First-principles data

CoCdC2O6 in R-3, #148; r2SCAN meta-GGA; calculated band gap on the k-point mesh, which may exceed the true gap (0 if below 0.1 eV) 1.62 eV
Cr2Dy3Si2As in Cmcm, #63; DFT (PBE) (remark: 4f levels left out); calculated band gap on the k-point mesh, which may exceed the true gap (0 if below 0.1 eV) 0.00 eV
barium niobium manganese oxide (BaNbMn4O8) in P4/m, #83; r2SCAN meta-GGA; calculated band gap on the k-point mesh, which may exceed the true gap (0 if below 0.1 eV) 0.00 eV
lithium manganese thallium oxide (Li3Mn5Tl4O12) in C2/m, #12; r2SCAN meta-GGA; calculated band gap on the k-point mesh, which may exceed the true gap (0 if below 0.1 eV) 0.00 eV
lithium iron titanium oxide (LiFeTiO4) in Imma, #74; r2SCAN meta-GGA; calculated band gap on the k-point mesh, which may exceed the true gap (0 if below 0.1 eV) 1.14 eV
sodium thallium nickel oxide (NaTlNi2O3) in P212121, #19; r2SCAN meta-GGA; calculated band gap on the k-point mesh, which may exceed the true gap (0 if below 0.1 eV) 0.96 eV
barium chromium aluminum oxide (BaCrAlO4) in C2, #5; r2SCAN meta-GGA; calculated band gap on the k-point mesh, which may exceed the true gap (0 if below 0.1 eV) 0.35 eV
TaNb2Mn3Co6 in P63mc; DFT (PBE); calculated band gap on the k-point mesh, which may exceed the true gap (0 if below 0.1 eV) 0.00 eV